Simulation summary

1. α-quartz SiO2 (P3221), Pb on Si's site, net spin 1 μB at charge -1 and 0 μB at charge -2: DFT-r2SCAN (remark: such energies were too low in their lab check) vertical luminescence energy for conduction-band electron capture, initial defect charge -1 0.85 eV, vertical optical transition energy for electron ionization at q = -2 4.20 eV, vertical luminescence energy for valence-band hole capture, initial defect charge -2 2.40 eV, vertical photoionisation energy for hole release from charge state -1 5.76 eV
2. amorphous InGaZnO4 (a-InGaZnO4), Ga atom (bonded to 4 O; 3.60 Å from the defect) at interstitial H (charge +1; as a hydroxyl; nearest metals Zn at 2.2 Å, In at 2.5 Å, In at 2.6 Å, Ga at 2.6 Å and In at 2.7 Å): HSE06 on r2SCAN geometries (remark: such values missed their lab check; a learned potential made the glass) gallium-71 quadrupolar coupling C_Q -8.9 MHz
3. Si in place of one Ru atom 0.8 Å below the stepped Ru(10-15) surface: rev-vdW-DF2 perpendicular height of silicon measured from the outermost atoms of the clean surface -0.76 Å, Si displacement from the ideal lattice site 0.11 Å, distance between Si and the closest Ru atom 2.56 Å, net Bader charge of Si 0.34 e, largest atomic displacement in the host lattice 0.12 Å
4. monoclinic hafnia (P21/c, monoclinic), titanium-for-hafnium substitution (Ti_Hf), total spin moment of 0 μB in the 0 charge state and 1 μB in the -1 charge state: DFT-r2SCAN total mass-weighted distortion ΔQ (0/-1) 1.51 amu^½ Å, largest atom displacement on changing charge state, 0/-1 0.13 Å
5. clean Si(100)-p(2×2) with buckled dimers, N atom (in C8H24N4Ta; bonded to 2 C and Ta, and to Si of the surface) of reacted Ta(NMe2)5 (split into C6H18N3Ta (on Si) and 2 × C2H6N (on Si)), areal coverage of 0.85 per square nanometer: HSE06 ΔSCF on r2SCAN+rVV10 geometries (remark: its lab check passed, but had no case like this; other products may be lower) N 1s BE (vs. E_vac of the adsorbate-free surface, one-point calibration to experiment) 404.13 eV
6. clean Mo(110) surface, reaction Ru(tmm)(CO)3 → Ru(tmm)(CO)2* + CO* (Ru(tmm)(CO)3 = tricarbonyl(trimethylenemethane)ruthenium) at a full inhibitor layer of aniline (bound by aniline → C6H6N* + ½ H2; 2.6 per nm²), 1.54 nm² supercell, gas pressure 10 Pa: transition-state theory on r2SCAN+rVV10 (remark: not checked against measurements; from a constrained structure, not a true saddle; the inhibitors move aside, over an unknown barrier; the top may be a constrained point on the way into the layer; with estimated vibrations) Arrhenius activation energy E_a with the adsorbed state as initial state, T = 250 °C 0.90 eV, log10(A / s⁻¹) for the reaction from the adsorbed state at 250 °C 10.8, log10 of the surface reaction rate constant relative to the adsorbed state, k in s⁻¹, T = 250 °C 2.2, log10 of the rate constant of the reverse reaction in s⁻¹ at 250 °C 4.8, log10(r_fwd / s⁻¹) per site at 250 °C, reverse reaction neglected -7.1